Simulation summary

Q: What does r2SCAN+rVV10 give for the band of the antisymmetric C-H stretch of CH3 bonded to Hf (2 modes per cell) at the reacting site after the step O-H* + Hf(MeCp)2Me(OMe) → O-Hf(MeCp)Me(OMe)* + MeCpH on (101)-oriented alpha-cristobalite SiO2 with 4.9 Q3 Si-OH surface sites per nm² (1.6 nm² surface cell) (remark: not checked against measurements; the product may have lower forms)?
A: The IR band intensity per simulation cell (electric field along the surface normal) is 13 km/mol.